* BaPdPbSi2 in I4mm, on the lattice of BaPdGeSi2: OFR2 electronic DOS in a window of about ±0.2 eV centered on the Fermi energy 0.330 states/eV per atom
* InGa3BBi5 in R3m, #160, in the InGa3BSb5 lattice: GGA-PBEsol calculated E_g 0.0 eV